First-principles data

Calculations on an O atom (bonded to 1 Ga and 3 Zn; 3.46 Å from the defect) at interstitial H (charge -1; as a hydroxyl; nearest metals Zn at 2.5 Å, In at 2.5 Å, In at 2.7 Å, Zn at 2.7 Å and Zn at 2.8 Å) in amorphous InGaZnO4 quenched at 270 K/ps with LAK on r2SCAN geometries (remark: such values missed their lab check; a learned potential made the glass; the structure isn't a minimum in HSE06; it may ionize in a larger cell; metals trap two of the electrons, and in HSE06 such forms are almost never as stable as charge +1; includes a lasting rearrangement of the glass) yield a quadrupole coupling C_Q of ¹⁷O of -2.80 MHz.

With r2SCAN, we obtain for an O atom (of a hydroxyl; neighbours Ga at 1.99 Å (which has 5 O), In at 2.23 Å (4 O), In at 2.33 Å (6 O); H at 1.033 Å; 1.03 Å from the defect) at an O vacancy holding two H (charge +2; as one H on metal and a hydroxyl; the missing O was bonded to 3 In and 1 Zn; nearest metals In at 1.9 Å, In at 2.3 Å, Zn at 2.6 Å, In at 2.8 Å and In at 3.4 Å) in amorphous 10:1:1 indium-gallium-zinc oxide (remark: such values missed their lab check; a learned potential made the glass; the sign means little, as η is near 1) a quadrupole coupling C_Q of ¹⁷O of 2.39 MHz and a field-gradient asymmetry η of 0.84.

With HSE06 on r2SCAN geometries, we obtain for an O atom (bonded to 4 In at 2.14 to 2.30 Å) in amorphous indium-gallium oxide (3:1 In:Ga) (undefected host, quenched structure no. 2) (remark: such values missed their lab check; a learned potential made the glass) a quadrupole coupling C_Q of ¹⁷O of 2.49 MHz.

With r2SCAN, we obtain for an O atom (bonded to 1 In, 1 Ga and 1 Zn; 2.80 Å from the defect) at interstitial H (charge -1; as a hydroxyl; nearest metals Zn at 2.5 Å, In at 2.7 Å, Ga at 2.7 Å, Ga at 2.9 Å and Ga at 3.0 Å) in amorphous In-Ga-Zn oxide (In:Ga:Zn = 2:1:2) (remark: such values missed their lab check; a learned potential made the glass; it may ionize in a larger cell; metals trap two of the electrons, and in HSE06 such forms are almost never as stable as charge +1; includes a lasting rearrangement of the glass) a quadrupole coupling C_Q of ¹⁷O of 3.93 MHz and a field-gradient asymmetry η of 0.82.